Compound & Space group & Case & Method & Remark & Result \\
\hline
clean Mo(110) surface & - & band of the skeletal bend at CH bonded to two C and Co (mixed with the antisymmetric Co-C stretch of CH bonded to two C and Co; 2 modes per cell) at the reacting site after the step CoCp(CO)2 → Co(C5H5)(CO)* + CO*, A_cell = 1.1 nm² & r²SCAN+rVV10 & such values missed their lab check in r2SCAN+rVV10; the product may have lower forms & harmonic wavenumber (intensity-weighted mean) 589 cm-1; harmonic wavenumber with D in place of H 525 cm-1 \\
ruthenium metal & P63/mmc & freestanding 2.99-nm-thick (0001)-oriented thin film, 14 layers of atoms, upper face decorated with ordered fluorine adatoms (7.9 nm⁻²), J ∥ [11-20], T = 300 K & PBEsol on rescaled r²SCAN geometries & not checked against measurements & ballistic conductance per width (Fermi level shifted by -0.2 eV) 49.5 G₀/nm; ballistic conductance per width (Fermi level shifted by -0.1 eV) 49.9 G₀/nm; ballistic conductance per width (Fermi level shifted by +0.1 eV) 52.2 G₀/nm; ballistic conductance per width (Fermi level shifted by +0.2 eV) 52.2 G₀/nm \\